Compound & Space group & Method & Average distance from Ta to its 6 nearest neighbors [angstrom] & Average distance from Nb to its 6 nearest neighbors [angstrom] \\
\hline
monoclinic NbTa2LiO8 & C2 & DFT-r2SCAN & 1.998 & 2.018 \\